{"compound": "SnZrGe2Si2N8", "space_group": "Pm", "system": "B substituting for Ge (site 1 of 2), 1 in 6", "method": "SevenNet-l3i5 (machine-learned potential)", "substitution energy [eV]": 0.61}
{"compound": "Y2AlSnGe2", "system": "thin film exposing the (100) face, ~10 Å thick, indexed on the ordered crystal's axes, outermost Y replaced by Lu", "method": "GGA-PBEsol", "remark": "doubtful", "DOS near E_F (about ±0.2 eV) [states/eV per atom]": 0.572}
{"compound": "α-cristobalite-like CO2", "space_group": "P41212", "system": "(100) surface, 9.9 Å film", "method": "GGA-PBE", "ionization potential (IP) [eV]": 7.70}
{"compound": "rhombohedral ScSbSe2Te", "space_group": "R3m, No. 160", "method": "rev-vdW-DF2", "lowest zone-center optical phonon frequency (negative if imaginary) [cm-1]": 49.77}
{"compound": "PtPdSi", "space_group": "C2/m", "system": "(010) surface, 3.9 Å film", "method": "GGA-PBE", "work function Φ [eV]": 5.15}
{"compound": "tetragonal CoCu", "space_group": "P4/mmm, No. 123", "method": "GGA-PBEsol", "net spin moment [μB per atom]": 0.88}
{"compound": "monoclinic GaPb2Sn2 (100) surface", "space_group": "P2/c, No. 13", "system": "t_film = 12.2 Å", "method": "GGA-PBE", "DOS near E_F (about ±0.2 eV) [states/eV per atom]": 0.434}
{"compound": "CsMgBr3", "space_group": "P63/mmc", "method": "GGA-PBEsol", "average volume per atom [Å3/atom]": 31.9}
{"compound": "Sn2ZrPtS4Se4", "system": "isolated sheet", "method": "GGA-PBEsol", "conduction-band effective mass [m0]": 0.39}
{"compound": "orthorhombic Nb2AsP (010) surface", "space_group": "Imm2, No. 44", "system": "t_film = 3.4 Å", "method": "GGA-PBEsol", "average nearest-neighbour interatomic distance [Å]": 2.430, "vertical distance between the film's topmost and bottommost nuclei [Å]": 4.782, "shortest nearest-neighbor distance [Å]": 2.394}
{"compound": "orthorhombic In5P3As2", "space_group": "Imm2, No. 44", "method": "PET-OMat-S (machine-learned potential)", "G_H [GPa]": 29.05, "Hill-averaged Young's modulus [GPa]": 73.79}
{"compound": "triclinic Pb4Sb", "space_group": "P-1, No. 2", "system": "Sn_Pb defect (next to 10 Pb and 2 Sb), 1 out of 28", "method": "GGA-PBEsol", "remark": "doubtful: the cells may differ in a second way, such as a distortion that only some of them made, so their differences needn't come from the stated change", "DOS near E_F (about ±0.4 eV) [states/eV per atom]": 0.549}
{"compound": "trigonal HgZnSe2", "space_group": "P3m1, No. 156", "method": "PW91", "remark": "doubtful: it includes the strain energy of another functional's geometry", "E_f [eV per atom]": -0.44}
{"compound": "trigonal NbW3S4Se4", "space_group": "P3m1, No. 156", "system": "V_Se^{0} defect (site 1 of 4), calculated in a cell of 36 atoms", "method": "PBE+D3(BJ)", "mean outward NN displacement Δr around the defect [Å]": 0.012, "largest displacement of a host atom [Å]": 0.014}
{"compound": "Ge2AsP", "system": "isolated sheet", "method": "HSE06", "remark": "doubtful: it includes the strain energy of another functional's geometry", "E_mix (reference: GeP and GeAs sheets of the same type) [meV/atom]": 3.82}
{"compound": "Ca3Hg3AsP2", "space_group": "P-6", "method": "PET-OMAD-S (machine-learned potential)", "remark": "doubtful: the cell and its end members may not have kept one structure", "alloy formation enthalpy from the P-62m parent compounds CaHgAs and CaHgP [meV/atom]": 1.237}